First-principles data

PBEsol gives Al$_{5}$P$_{4}$As (I$\bar{4}$, tetragonal) a cell volume per atom of 21 A^3/atom. PBEsol gives a (110) film of CeHfN2 (cerium hafnium nitride) (around 7 Å thick, {100} surface in the parent cubic setting, substitutional Lu on the outermost Ce sites) (remark: doubtful) a work function of 2.4 eV. RPBE predicts that a neutral Si-on-Ge antisite ($\mathrm{Si_{Ge}}$) (site 1 of 3) in Ge$_{3}$Si (R$\bar{3}$m, rhombohedral) (in the silicon-rich limit, using a cell of 72 atoms) (remark: doubtful: it includes the strain energy of another functional's geometry) has a formation enthalpy of 0.0 eV. LDA gives the (100) surface of MgW (Cmmm) (8.4 Å film) a work function of 3.2 eV.